Computed values

1. am-InGaZnO4, O atom (neighbours Ga at 1.85 Å (which has 4 O), Zn at 1.95 Å (5 O), Ga at 2.00 Å (5 O)), undefected host, quenched structure no. 6, broadening width 1 eV, energies corrected to reproduce the experimental peak in ZnO: r2SCAN with a full core hole (remark: such values missed their lab check; a learned potential made the glass) onset energy of the oxygen K-edge NEXAFS spectrum at the 0.25 Mb level 532.00 eV, normalized first moment of the O K-edge XAS spectrum over 528–548 eV 538.81 eV, oxygen K-edge absorption peak energy (1st of 3 peaks) 534.7 eV, O K-edge photoabsorption peak location (no. 2 of 3) 538.7 eV, O K-edge XAS peak energy E_peak (3rd of 3) 543.1 eV